DFT results

tetragonal Mn2B (dimanganese boride) (I4/mcm, no. 140) by DFT-LDA → density of states within about 0.2 eV of the Fermi level 0.781 states/eV per atom
Y4Zn3Ga (R-3m), at 3 GPa by r2SCAN-L → density of states within about 0.2 eV of the Fermi level 0.851 states/eV per atom